Computed values

## α-cristobalite SiO2(101) surface with 4.9 single silanol groups per nm², band of the bend of OH bonded to Si (one mode per cell) at the reacting site before the step Mg-O-H* + Hf(NMe2)4 → Mg-O-Hf(NMe2)3* + HNMe2 (earlier: MgCp2 binds at O-H and loses Cp as CpH, then H2O replaces the grafted group's Cp with OH, releasing CpH), 1.6 nm² per periodic cell
GGA-PBEsol results
remark: not checked against measurements; other bonds also changed, which the equation doesn't show; rough, from few k-points
infrared intensity (per cell, summed over both in-plane directions): 48 km/mol

## bare (110) facet of InAs, band of the umbrella of CH3 bonded to N (mixed with the antisymmetric deformation of CH3 bonded to Si; 2 modes per cell) at the reacting site after the step SiMe3(NMe2) → SiMe3* + NMe2*, 1.6 nm² per periodic cell
GGA-PBEsol results
remark: the product may have lower forms
harmonic wavenumber (intensity-weighted mean): 1366 cm-1

## isolated Al_ad on Ag(111) (biaxial tension, ε = 3%)
r2SCAN+rVV10 results
energy change on exchange with a surface atom: -0.266 eV

## the reaction Zr(C2H5)CpCl2* → Zr(C2H4)CpCl2* + H* on Al-terminated D023-ZrAl3(110)
harmonic transition-state theory on r2SCAN+rVV10//rev-vdW-DF2 results
remark: the same calculation in rev-vdW-DF2 missed its lab check on barriers; the barrier may be too low, as DFT didn't follow the whole path; the barrier may be far too high, as the path may not begin at the reactant's lowest pose
log10 of the backward rate constant in s⁻¹ (300 °C, per site at unit coverages): 3.6

## zinc-blende AlAs, substitutional Te on the As site, energetically preferred configuration in each charge state
r²SCAN results
remark: not checked against measurements
relaxation volume (charge +1, Fermi level at the valence band top): 11.6 Å³
relaxation volume (charge +1, Fermi level at the conduction band bottom): 8.5 Å³
slope of the formation energy with tensile biaxial strain in the (001) plane (charge +1, Fermi level at the valence band top): -58 meV/%
slope of the formation energy with tensile strain under uniaxial stress along [110] (charge +1, Fermi level at the valence band top): -28 meV/%

## cubic RuSi in Pm-3m, solute Cd atoms, rich limits from the elemental reference phases or the onset of spontaneous vacancy formation, neglecting secondary compound phases
RPBE on r2SCAN geometries results
remark: the same calculation in r2SCAN missed its lab check; may not be converged with the cell's size; this route is in doubt
equilibrium activation energy of diffusion by Ru vacancies, from its most stable site (Ru-rich): 6.38 eV
equilibrium activation energy of diffusion by Si vacancies, from its most stable site (Ru-rich): 2.02 eV
equilibrium activation energy of diffusion by Ru vacancies, from its most stable site (Si-rich): 4.97 eV
equilibrium activation energy of diffusion by Si vacancies, from its most stable site (Si-rich): 2.49 eV

## polar orthorhombic (Pca21) Hf0.5Zr0.5O2 with La on 6.25% of the cation sites, Ce on 3.12% of the cation sites and compensating vacancies on 1.56% of the O sites, stress-free, one quasi-random Zr15Hf14La2CeO63 cell, uniform polarization reversal with oxygen crossing the cation planes, through Pbcm
r²SCAN results
remark: the same calculation in r2SCAN+rVV10 missed its lab check; real films switch at far lower fields
intrinsic coercive field from the path's steepest slope (forward): 16.3 MV/cm
intrinsic coercive field from the path's steepest slope (backward): 16.2 MV/cm

## elementary step HF* → F* + H* on the Al-terminated Al3Ti(110) surface bearing 15.0 pre-adsorbed F per nm², slab cell with a surface area of 1.4 nm²
harmonic transition-state theory on r2SCAN+rVV10//rev-vdW-DF2 results
remark: the same calculation in rev-vdW-DF2 missed its lab check on clean surfaces' barriers; the surface itself rearranges; the layer rearranges into a lower form than its reference; the layer has a lower arrangement that the search missed; the barrier may be too high, as the path starts above the reactants' lowest state; counts from the reactant's rearranged layer; the top may be too high, as its layer is in a higher form than the reactant's; may include a further rebuilding of the surface; a lower path, on which other bonds change too, may exist; the saddle is mainly another motion than the bond's breaking
log10 of the forward rate constant in s⁻¹ (200 °C): -6.6
log10 of the forward rate constant in s⁻¹ (300 °C): -3.5
log10 of the forward rate constant in s⁻¹ (400 °C): -1.4